Simulation summary

Within r²SCAN ΔSCF on r²SCAN+rVV10 geometries, a surface Ir atom (bonded to 9 Ir, and to O of the adsorbate; 1.2 Å below the adsorbate-free surface's top heavy atom; one of 2 alike) beside reacted CF3COOH (split into C2F3O2 (on Ir) and H (on O)) on p(2×2)-O/Ir(111) (0.25 ML, fcc hollow) (adsorption density 0.98 nm⁻²) (remark: its lab check passed, but had no case like this; other products may be lower) is found to have an Ir 4f7/2 core-level binding energy (CLBE, Fermi-level reference, aligned to one measured peak) of 60.59 eV, a XPS chemical shift of Ir 4f7/2 from the substrate component of -0.22 eV, an initial-state Ir 4f7/2 chemical shift referenced to the substrate signal of -0.27 eV and a final-state contribution to the Ir 4f7/2 core-level shift relative to the substrate peak of 0.05 eV.